amorphous SiO2 surface bearing 4.1 OH groups per nm², reaction O-[C4H12NSi]* + CoCp2 → O-Co(C5H5)* + [C4H12NSi]C5H5 (CoCp2 = bis(cyclopentadienyl)cobalt) at a full inhibitor layer of bis(dimethylamino)dimethylsilane (bound by SiMe2(NMe2)2 + H* → SiC4H12N* + C2H7N; 2.1 per nm²), less one molecule per cell,, 1.45 nm² surface unit cell, gas-phase pressure of 10 Pa by transition-state theory on r2SCAN+rVV10 (remark: not checked against measurements; from a constrained structure, not a true saddle; one patch of a glass that a learned potential made; the reference layer relaxed to a lower form; the slab has a lower form; with estimated vibrations) => log10 of the prefactor of the reaction from the adsorbed state in s⁻¹ (250 °C) 11.2, log10 of the rate constant of the reaction from the adsorbed state in s⁻¹ (250 °C) -20.5
a free-standing (101) film of 8 cation layers cut from polar orthorhombic (Pca21) ZrO2, polar axis c, 1×2 cell, with 1 × (F⁻ added on the positive face and O replaced by F on the negative face) per 74 Å² cell by r2SCAN+rVV10 (remark: not checked against measurements; includes the effect of the field from its faces' net charge) => excess stress per face along the cell's 5.06 Å edge (positive if tensile) -3.04 N/m, excess stress per face perpendicular to the cell's 5.06 Å edge (positive if tensile) 3.07 N/m, magnitude of the shear excess stress per face along the cell's 5.06 Å edge 0.48 N/m
oxygen–lead neutral-atom pair in isolation, lowest state found, head-on (180° c.m. scattering), c.m. energies by scalar-relativistic PBE0 (remark: not checked against measurements) => distance of closest approach (at 300 eV) 0.723 Å, distance of closest approach (at 1000 eV) 0.507 Å, distance of closest approach (at 3000 eV) 0.3407 Å
bare α-Al2O3(0001), C atom (in C3H9OSi; bonded to 3 H and O) of reacted SiMe3(OMe) (split into C3H9OSi (on Al and O) and CH3 (on Al)), coverage 0.73 per nm² by r2SCAN on r2SCAN+rVV10 geometries (remark: other products may be lower) => Bader charge of C (ground state) 0.37 e, Bader charge of C (with the core hole, counting its charge) -0.61 e, adsorbate's gain of Bader electrons with the core hole (which overstates the charge transfer) 0.12
clean (0001) facet of Ru, reaction [C2H3O2]* + HfI4 → I* + [C2H3O2]HfI3* at a full inhibitor layer of acetic acid (bound by AcOH → C2H3O2* + ½ H2; 7.6 per nm²), less one molecule per cell,, 1.57 nm² surface unit cell, gas-phase pressure of 10 Pa by transition-state theory on optB88-vdW//r2SCAN+rVV10 (remark: not checked against measurements; a higher saddle may lie on the way; from a constrained structure, not a true saddle; the top may be a constrained point on the way into the layer; with estimated vibrations) => log10 of the net rate per site in s⁻¹, ignoring competing reactions (150 °C) -2.9, log10 of the net rate per site in s⁻¹, ignoring competing reactions (250 °C) -2.6, log10 of the net rate per site in s⁻¹, ignoring competing reactions (350 °C) -2.3
amorphous In-Ga-Zn oxide (In:Ga:Zn = 2:2:1), In atom (bonded to 5 O; 2.67 Å from the defect) at interstitial H (charge +1; as a hydroxyl; nearest metals Zn at 2.4 Å, Zn at 2.6 Å, In at 2.7 Å, In at 2.7 Å and In at 2.8 Å) by HSE06 on r2SCAN geometries (remark: such values missed their lab check, which had only other elements; a learned potential made the glass) => quadrupole coupling C_Q of ¹¹⁵In -203 MHz
bare Mo(110), surface Mo atom (bonded to 10 Mo, and to Si of the adsorbate; level with the adsorbate-free surface's top heavy atom; one of 2 alike) beside the adsorbed product of the step SiMe3* → SiMe2* + Me* (earlier: SiMe3(NMe2) dissociates at its bond to NMe2), coverage 0.89 per nm² by r2SCAN+rVV10 (remark: the product may have lower forms) => shortest bond length Mo-Mo 2.65 Å, longest bond length Mo-Mo 3.21 Å, bond length Mo-Si (to the adsorbate) 2.51 Å
thermal ALD of RhSi on Si-terminated MnP-type RhSi(011) (axes b < a < c) from Rh(CH2CHCH2)3, then SiH3N(CH3)2, doses: 10 Pa for 2 s then 100 Pa for 10 s, with 5 s purges by a mean-field microkinetic model on RPBE//rev-vdW-DF2 (worse than guessing on published processes) (remark: this model missed its lab check; growth from the precursor alone may be false; the precursor already loosens a ligand as it lands; the model has no sink for the precursor's carbon, so any that stays limits growth; self-limited growth) => net Rh growth per cycle (200 °C) 0.39 atoms/nm², net Si growth per cycle (200 °C) 0.52 atoms/nm², net Rh growth per cycle (300 °C) 0.40 atoms/nm², net Si growth per cycle (300 °C) 0.53 atoms/nm²